Simulation summary

* O(ads) on Mo(110) predosed with O to 6.8 atoms per nm², lateral cell area: 1.75 nm²: optB88-vdW//rev-vdW-DF2 (remark: the same calculation in rev-vdW-DF2 missed its lab check on clean surfaces; the clean surface's cell may differ in width) ΔΔE_ads vs. clean surface (positive = weaker binding) 0.40 eV
* N2H4(ads) on Ru(0001) with an initial EtCp coverage of 1.9 per nm², lateral cell area: 1.59 nm²: optB88-vdW//rev-vdW-DF2 (remark: the same calculation in rev-vdW-DF2 missed its lab check on clean surfaces; the clean surface's cell may differ in width) ΔΔE_ads vs. clean surface (positive = weaker binding) 0.60 eV